Q: What does SOGGA give for monoclinic CsHF [#12] (at 3 gigapascals) (remark: without LO-TO splitting)?
A: The highest phonon wavenumber at q = 0 (without LO–TO splitting) is 3847 cm-1.

Q: What does DFT (PBEsol) give for orthorhombic CaAlSi (calcium aluminum silicide) [#63] (remark: without LO-TO splitting)?
A: The highest phonon wavenumber at q = 0 (without LO–TO splitting) is 330 cm-1.